Sn3Ge7Si2 (Cm, #8), biaxial ε∥ = +2%, (010) plane | GFN1-xTB (tight binding) | strain-induced change in total energy 6.879 meV per atom | mean in-plane normal stress in the tension-positive convention 1.946 GPa
TiSeS4 (P2/m, #10) | r2SCAN | E_onset (α = 10 μm⁻¹) 1.110 eV | reflectance (589 nm) 34.07 % | RI at 589 nm 2.917 | optical extinction coefficient at a wavelength of 589 nm 1.534 | RI at 193 nm 0.855 | optical extinction coefficient at a wavelength of 193 nm 2.189
Sc3RuIr2Al3 (P-62m, #189), -3.6% uniaxial deformation along [0001], cell otherwise fixed | r2SCAN | nearest-neighbor distance averaged over all atoms 2.645 Å | shortest bond length from Sc to its first coordination sphere 2.752 Å | d_max from Sc to its first coordination shell 3.116 Å
Ta2Ir5RuC4 (I4/mmm, #139) | HISS | atomic volume 11.4 Å3/atom
YAuOS (Cmme, #67) | HSE06 | calculated electronic band gap 1.18 eV
RbLiZnTe2 (I-4m2) | PBEsol | atomic volume 28.7 Å3/atom
Ba2PtCuZn6 (Fm-3m, #225) | PBEsol | calculated electronic band gap 0.00 eV
Sr2RuAlSe6 (Fm-3m, #225) | HSE12s | largest single-site spin moment (m_max) 1.056 μB
In2VF6 (C2/m, #12), AFM stacking of FM (010) layers | BLYP (remark: doubtful: it includes the strain energy of another functional's geometry) | energy relative to the solution obtained from ferromagnetic initial spins -9.11 meV per V atom
ordered MoS0.5Se1.5 (P3m1, #156) | PET-OMat-S+D3(BJ) (machine-learned potential) | lowest zone-centre optic mode frequency (negative when imaginary) 26.12 cm^-1
FeCo3Si2 (C2/m, #12), P = 5 GPa | PBEsol | mean density of states in a window of roughly ±0.2 eV centred on EF 0.839 states/eV per atom | spin polarization near the Fermi level -38.40 % | largest single-site spin moment (m_max) 2.310 μB
YInRu2O7 (Imma, #74) | BLYP (remark: not the ground state) | calculated electronic band gap 0.00 eV
MnAu5 (Amm2) | PET-OMat-S (machine-learned potential) (remark: not the ground state; without LO-TO splitting) | highest phonon wavenumber at q = 0 (without LO–TO splitting) 171 cm^-1
YAgAl (Imm2, #44) | r2SCAN | atomic volume 21.5 Å3/atom
YTiPt6 (P4/mmm), +2.25% shear strain between [110] and [001] | HSE06 | calculated electronic band gap 0.00 eV
C6H4N2Se (P21/c), at 6 GPa | rVV10 | lowest zone-centre optic mode frequency (negative when imaginary) 43.68 cm^-1